DFT results

[PBEsol] W2Ru5Ag (space group Amm2) (remark: without LO-TO splitting): ω_max(Γ) = 254 1/cm
[HSE06] Mg3CdO4 (space group Pmmm), [100] axis strained uniaxially by +0.75%: calculated band gap E_g = 3.41 eV
[r2SCAN] Cu3BiS4 (space group I-42m), constrained to the Cu3SbS4 lattice: N(E) within ~0.2 eV of E_F = 0.553 states/eV per atom
[BEEF-vdW] WGe2 (space group I4/mmm), [100] axis strained uniaxially by -0.75%: calculated band gap E_g = 0.00 eV